Computed values

r²SCAN predicts that La5CuGeS4 (R3m) (remark: the magnetic order is undecided) has a total magnetic moment per atom of 0.04 μB per atom.
r2SCAN+rVV10 gives CaIn2As2Se2S2 (R-3m) a total magnetic moment per atom of 0.00 μB per atom.
r²SCAN gives LuB3O6 (Ibam) a total magnetic moment per atom of 0.00 μB per atom.
r2SCAN+rVV10 predicts that HgCdO2 (C2/m) has a total magnetic moment per atom of 0.00 μB per atom.
r2SCAN+U gives BiMnHfO5 (Pbam) a total magnetic moment per atom of 0.00 μB per atom.
r²SCAN predicts that half-Heusler ScNiBi (F-43m) has a total magnetic moment per atom of 0.00 μB per atom.
r²SCAN gives Fe3GaGeTe3 (R3m) (remark: the magnetic order is undecided) a total magnetic moment per atom of 0.88 μB per atom.
r2SCAN+rVV10 predicts that HgIn2Te3Se (P212121) has a total magnetic moment per atom of 0.00 μB per atom.
r2SCAN+U predicts that Ag2NiPdO4 (P2/m) has a total magnetic moment per atom of 0.00 μB per atom.
r²SCAN gives Ti2NbCdB4 (P-6m2) a total magnetic moment per atom of 0.00 μB per atom.
r²SCAN gives ScB2C2 (P4/mbm) a total magnetic moment per atom of 0.00 μB per atom.
r2SCAN+rVV10 predicts that CsLiZn2Te3 (P42/mmc) has a total magnetic moment per atom of 0.00 μB per atom.
vdW-DF3-opt2 gives Cs2Cl (R-3m) a total magnetic moment per atom of 0.00 μB per atom.
r²SCAN gives NaCl-type ThP a total magnetic moment per atom of 0.00 μB per atom.
r²SCAN predicts that Ti2NbRe (F-43m) has a total magnetic moment per atom of 0.62 μB per atom.
r²SCAN gives CaLu2Mg2Ti3O12 (I41/acd) a total magnetic moment per atom of 0.00 μB per atom.
r²SCAN gives Ni4SiP6S (R3) a total magnetic moment per atom of 0.00 μB per atom.
r²SCAN predicts that Lu2Au3Al5 (Cmc21) has a total magnetic moment per atom of 0.00 μB per atom.
r²SCAN gives Y6ScS8 (Fm-3m) a total magnetic moment per atom of 0.00 μB per atom.
r²SCAN predicts that pyrite-type NiP2 has a total magnetic moment per atom of 0.00 μB per atom.
r²SCAN predicts that Y3SbO3 (Pnma) has a total magnetic moment per atom of 0.00 μB per atom.
r²SCAN gives IrPtP4 (Pbca) a total magnetic moment per atom of 0.00 μB per atom.
r²SCAN predicts that Pd6Ga2O9 (P2/m) has a total magnetic moment per atom of 0.00 μB per atom.
r²SCAN predicts that Ba2Pb3O8 (C2/m) has a total magnetic moment per atom of 0.00 μB per atom.